CuAu-I ordered InGaAs2 [P-4m2], Ag on Ga's site, In and Ga in alternate (001) planes (the real alloy is mostly random), charge 0, atom: As with 1 Ga at 2.42 Å, 1 Ag at 2.56 Å and 2 In at 2.61 Å, 2.6 Å from the defect | r²SCAN ΔSCF (remark: such values missed their lab check; the ground state's spin is unsure; one k-point can split like atoms by about 0.3 eV) | As 3d initial-state CLS vs. defect-free bulk: -0.25 eV